Calculated properties

[PET-OMAD-S+D3(BJ) (machine-learned potential)] B4P2AsSb [Amm2]: compression modulus = 143 GPa
[PBEsol] CuAuSr2 [R3m]: compression modulus = 26 GPa